Calculated properties

Ru (0001), bare, tetrakis(dimethylamido)hafnium adsorbed on a full inhibitor layer of methanethiol (bound by MeSH → CH3S* + ½ H2; 6.3 per nm²), in-plane cell area 1.57 nm², pressure of the gas 10 Pa by transition-state theory on optB88-vdW//r²SCAN+rVV10 (remark: not checked against measurements; with estimated vibrations) → base-10 logarithm of the equilibrium fractional coverage of the intact adsorbate at 250 °C, without reactions -7.8
Mo(OH)(a) → MoO(a) + H(a) on the Mo(110) facet by harmonic transition-state theory on RPBE//rev-vdW-DF2 → base-10 logarithm of the forward reaction rate constant in s⁻¹ at 200 °C 5.9, base-10 logarithm of the forward reaction rate constant in s⁻¹ at 300 °C 7.1, base-10 logarithm of the forward reaction rate constant in s⁻¹ at 400 °C 8.0, log10 of the reverse rate coefficient in s⁻¹ per surface site at 300 °C, for unit coverages of the reacting species -0.7
amorphous InGaZnO4 (cooled at 3 K/ps), O atom (bonded to 2 In and 1 Zn; 3.70 Å from the defect) at an O vacancy (charge 0; the missing O was bonded to 2 In and 1 Ga; nearest metals Ga at 1.6 Å, In at 1.8 Å, In at 2.4 Å, Ga at 3.3 Å and Zn at 3.4 Å) by r2SCAN (remark: such values missed their lab check; a learned potential made the glass) → ¹⁷O quadrupolar coupling constant C_Q 4.69 MHz, quadrupolar asymmetry 0.70
an O vacancy in amorphous In-Ga oxide (In:Ga = 2:1), mean over 5 sites with 1 In + 2 Ga around the O site by HSE06 (remark: a learned potential made the glass; probably too shallow; leaves out levels buried in the valence band; some of its traps are shallow in r2SCAN, and may ionise in a larger cell) → occupied Kohn-Sham defect level with respect to the conduction band edge, charge 0 -1.07 eV